Calculated properties

optPBE-vdW gives Lu6 O12 Ta1 (No. 148) (ε_biax = -3% in the (0001) plane, all other strains zero) a theoretical band gap of 0.0 eV.

r2SCAN predicts that ordered In0.875Ga0.125P0.25As0.75 (No. 25) has a theoretical band gap of 0.3 eV.

HSE03 predicts that Pt3Al (Cmmm) has a theoretical band gap of 0.0 eV.

HSE06 gives Cl5 Hg2 K1 (No. 71) a theoretical band gap of 2.4 eV.

HSE06 predicts that infinite-layer SrCuO2 (No. 123) (ε_biax = -3.6% in the (100) plane, all other strains zero) has a theoretical band gap of 0.0 eV. In experiments on unstrained SrCuO2 (phase not stated), the optical gap is 1.8 eV.

HSE03 gives C4 N5 Se3 (No. 2) ((001)-plane biaxial strain: -1%) a theoretical band gap of 0.0 eV.

rMGGAC predicts that Na3 Zn1 (No. 225) has a theoretical band gap of 0.0 eV.

HISS predicts that Ge1 Pt4 Te5 (No. 166) ((11-20)-plane biaxial strain: -1.2%) has a theoretical band gap of 0.0 eV.